First-principles data

When one impact of a neutral 50 eV Ar atom on a-Si3N4 with F and NH after structural rearrangement (30° from the surface normal, b = 0.63 Å from N (1.0 Å below top) and b = 1.27 Å from H (0.8 Å below top), T_slab = 0 K, at the peak-force instant of the projectile) is calculated with r2SCAN+rVV10 on r2SCAN geometries (remark: not checked against measurements; one trajectory, not a mean; a learned potential made the glass), the potential energy (relative to the slab at rest and the projectile far away) is 13.81 eV.
When the band of the bend of OH bonded to La and Si (mixed with the Si-O stretch of OH bonded to La and Si; the 3rd highest in wavenumber of 3 such; one mode per cell) at the reacting site before the step La-O-H* + Hf(NMe2)4 → La-O-Hf(NMe2)3* + HNMe2 (earlier: LaCp3 binds at O-H and loses Cp as CpH, then H2O replaces the grafted group's Cp with OH, releasing CpH (twice)) on α-cristobalite SiO2(101) with 4.9 single silanols per nm² (1.6 nm² cell) is calculated with r2SCAN+rVV10 (remark: other bonds also changed, which the equation doesn't show), the share of the named motion in the band is 61 %.
When Cl diffusion along the Ir Σ5(001) twist GB (fcc) is calculated with RPBE (remark: the same calculation in r2SCAN missed its lab check), the segregation energy from its most stable site in bulk Ir (negative if bound) is -2.04 eV.
When gas-phase ligand exchange between Hf(CH3O)(CH3)3 and Al(CH3)3 to form Hf(CH3)4 and Al(CH3O)(CH3)2 is calculated with collision-limit rate theory on ωB97M-V//ωB97X-D3(BJ) (remark: not checked against measurements; no saddle was found, and the real rate may be far lower), the log10 of an upper bound on the rate constant in cm³ molecule⁻¹ s⁻¹ (100 °C, high-pressure limit) is -17.4, the log10 of an upper bound on the rate constant in cm³ molecule⁻¹ s⁻¹ (200 °C, high-pressure limit) is -15.7, the log10 of an upper bound on the rate constant in cm³ molecule⁻¹ s⁻¹ (300 °C, high-pressure limit) is -14.5 and the log10 of an upper bound on the rate constant in cm³ molecule⁻¹ s⁻¹ (400 °C, high-pressure limit) is -13.7.
We ran r2SCAN+rVV10 on a surface Hf atom (bonded to 6 O, and to O of the adsorbate; 1.6 Å below the adsorbate-free surface's top heavy atom) beside reacted CO2 (turned into CH2NO2 (with NH2 from the slab, on Hf)) on amine-functionalized monoclinic HfO2(001) bearing 3.8 bridging NH2 and 3.8 bridging OH groups per square nanometer (adsorbate coverage of 0.95 per nm²) (remark: the surface is metastable, as it has a lower form; other products may be lower) and found that its shortest bond length Hf-O is 2.02 Å, its longest bond length Hf-O is 2.23 Å and its bond length Hf-O (to the adsorbate) is 2.22 Å.
When the F interstitial at the coincidence interface between tetragonal MoSi2(110) and N-terminated TaN(0001) (WC structure) (one solute per 0.71 nm² of interface, lattice-matched at 4:9 surface cells with a 0.1° twist, mismatch strain of 2.8% and 2.5% taken up by TaN) is calculated with RPBE (remark: the same calculation in r2SCAN missed its lab check; an idealized interface, with no sites tried inside the TaN; the fracture surfaces are metastable), the Rice-Wang change in the work of separation per solute atom (negative if embrittling) (solute on the MoSi2 fracture surface) is -2.34 eV.
When a Zn atom (neighbours O at 1.90, 2.03 and 2.20 Å; H at 1.68 Å; nearest metal Zn at 2.68 Å; 1.68 Å from the defect) at an O vacancy holding one H (charge 0; as H on metal; the missing O was bonded to 2 In and 1 Zn; nearest metals In at 2.1 Å, Zn at 2.2 Å, In at 2.4 Å, Ga at 3.1 Å and Ga at 3.8 Å) in low-density a-InGaZnO4 model with ρ = 4.75 g·cm⁻³ is calculated with HSE06 on r2SCAN geometries (remark: not checked against measurements; a learned potential made the glass; it may ionize in a larger cell; the isotropic part lacks core polarization; this form is never the stable one in HSE06), the isotropic ⁶⁷Zn hyperfine coupling is 25.6 MHz, the principal ⁶⁷Zn hyperfine value (smallest in size) is 24.0 MHz, the principal ⁶⁷Zn hyperfine value (middle in size) is 24.9 MHz and the principal ⁶⁷Zn hyperfine value (largest in size) is 28.0 MHz.
We ran HSE06 ΔSCF on r2SCAN+rVV10 geometries on a Si atom (in Cl2HSi; bonded to H and 2 Cl, and to As of the surface) of reacted SiHCl3 (split into Cl2HSi (on As) and Cl (on Ga)) on clean GaAs(110) surface (adsorbate coverage of 0.74 per nm²) (remark: its lab check passed, but had no case like this; other products may be lower) and found that its core-level Si 2p3/2 binding energy (from the vacuum level of the adsorbate-free surface, calibrated to one measured line) is 107.10 eV.
We ran RPBE-D3//r2SCAN+rVV10 on EtSH adsorbed on Ge(110), with one H on each top Ge atom (undissociated, 0.74 molecules/nm²) (remark: not checked against measurements) and found that its adsorption energy (negative if bound) is -0.30 eV.
We ran rev-vdW-DF2 on the (111) face of aluminum with one hydrogen atom incorporated substitutionally in its first atomic layer (H relaxed to one side of the vacancy, including the energy of vacancy formation) and found that its height of H above the clean surface's top atoms is 0.89 Å, its displacement of H from the lattice site is 2.10 Å, its distance from H to the nearest Al is 1.77 Å, its Bader charge of H is -0.81 e and its largest displacement of a host atom is 0.17 Å.
We ran r2SCAN+rVV10//rev-vdW-DF2 on the elementary step SiBr* + H* → HBr* + Si* on Mo5Si3(110) with Si termination (remark: the same calculation in rev-vdW-DF2 missed its lab check) and found that its activation barrier from the separately adsorbed reactants is 2.14 eV.
When a shorted Hf0.5Zr0.5O2 FeCAP (Pca21 phase, (001) orientation) with RuAl(110) on both sides (8 cation planes thick, ordered alloy, CsCl-type RuAl strained to fit the film, abrupt single-domain model, polarization counted from cubic fluorite, with 1/2 O added and 1/2 H added for each outermost cation at its top interface) is calculated with RPBE on r2SCAN+rVV10 geometries (remark: not checked against measurements), the difference between the polarities in the two interfaces' mean electron barrier (polarized up minus down) is 0.08 eV and the energy difference between the polarities (polarized up minus down) is -0.33 J/m².